Computed values

1. Ge(001)/NiGe(001) heterointerface with S atoms occupying Ge sites, 2D concentration of 1.03×10¹⁴ atoms per cm²: hybrid DFT (HSE06) (remark: the Fermi level reaches a band edge; a coarse k-mesh; an idealized interface; the same calculation in r2SCAN failed its lab check) Schottky barrier height change for electrons relative to the clean interface 0.03 eV
2. amorphous Tb0.9Sc0.1O1.5–4H-SiC interface: r2SCAN with hybrid band edges (remark: a learned potential made the glass; this method failed a lab check: barrier for electrons; 4f levels left out) conduction band offset (Tb0.9Sc0.1O1.5 relative to 4H-SiC) -0.292 eV
3. ZnSnSb2(110) with an YIr2(110) overlayer: r2SCAN+rVV10 minimum interfacial distance 2.52 angstrom, interface dipole potential 0.28 eV
4. C49-TiSi2(021)/Si(110) interface with C substituted for Si, 2D concentration of 1.19×10¹⁴ atoms per cm²: DFT (r2SCAN) (remark: the contact is strongly strained; an idealized interface; this method failed its lab check) dopant segregation energy (interface minus Si bulk) -0.88 eV, segregation energy referenced to the C49-TiSi2 interior (negative favours the interface) -1.51 eV, partition energy, bulk C49-TiSi2 minus bulk Si 0.63 eV
5. Zn(0001) on SiC(11−20) (4H type): r2SCAN+rVV10 (remark: this method failed its lab check) ideal work of separation 1.52 J/m², W_ad (capped at 2γ_metal) 1.15 J/m², contact angle 0 °
6. IrZr/amorphous HfO2 gate stack: DFT (r2SCAN) (remark: a learned potential made the glass) workfunction of the detached gate metal 3.438 eV, rigid work of separation 3.430 J/m²
7. Ni/α-Ga2O3(0001) metal-semiconductor junction: DFT (r2SCAN) interface energy 2.10 J/m²
8. Ti3AlN(100) with an Os(10-10) overlayer: r2SCAN+rVV10 ideal work of separation 4.94 J/m², minimum interfacial distance 2.38 angstrom, work function difference (Os minus Ti3AlN) 1.09 eV
9. Cd(0001) on caesium chloride-structured RuSi(110): r2SCAN+rVV10 ideal work of separation 1.52 J/m², W_ad (capped at 2γ_metal) 0.92 J/m², contact angle 0 °, separation between the metal and substrate slabs 2.61 angstrom
10. a-SiO2/mostly crystalline HfO2 interface with a 75/25 Lu/Ba mixed-oxide layer: DFT (r2SCAN) (remark: a learned potential made the glass) threshold voltage shift -0.548 V, thickness added by the inserted layer 2.618 angstrom, energy per cation relative to the crystalline oxide -0.322 eV
11. Fe3Cu on amorphous SiO2: DFT (r2SCAN) (remark: a learned potential made the glass) effective metal work function 4.080 eV, workfunction of the detached gate metal 4.184 eV, rigid work of separation 0.867 J/m²
12. GaAs0.6875Sb0.3125/Al0.0625Ga0.9375As0.1875Sb0.8125 interface (substrate: InP(001)): HSE06 + spin-orbit coupling conduction band offset (Al0.0625Ga0.9375As0.1875Sb0.8125 relative to GaAs0.6875Sb0.3125) 0.381 eV, valence band offset (GaAs0.6875Sb0.3125 relative to Al0.0625Ga0.9375As0.1875Sb0.8125) -0.315 eV, theoretical energy gap of GaAs0.6875Sb0.3125 0.628 eV, theoretical energy gap of Al0.0625Ga0.9375As0.1875Sb0.8125 0.694 eV